Computed values

With DD-PBE0 on HSE06 geometries, we obtain for the Ge_{Al}-v_{N} complex in wurtzite AlN (P6₃mc) (charge +1, spin 1/2, about Cs symmetry, nucleus: Al with 3 N at 1.86 to 1.89 Å, 3.11 Å from the atom with the most spin, mean of 2 alike) (remark: the isotropic part lacks core polarization) an a_iso(²⁷Al) of 110 MHz and a ²⁷Al anisotropic hyperfine constant b (A∥ = a + 2b) of 9.97 MHz.